Task: estimate the r²SCAN+rVV10 shifted to the HSE06 gap result for C$_{10}$H$_{22}$Cl$_{4}$N$_{2}$Pd in #14.
Answer: n$_{∞}$ 1.71, ε$_{∞}$ 2.92, refractive index n (λ = 589 nm) 1.74, long-wavelength Δn 0.027, birefringence at a wavelength of 589 nm 0.028 and Abbe number 25